Computed values

hybrid DFT (HSE06) predicts that Ta₂V₃Rh (R-3m) has an elastic constant C33 of 415.0 GPa, an elastic constant C44 of 78.40 GPa, a Poisson's ratio (Hill average) of 0.343, a longitudinal speed of sound in a polycrystal of 5.553 km/s, a transverse speed of sound in a polycrystal of 2.717 km/s and an elastic Debye temperature of 369.9 K.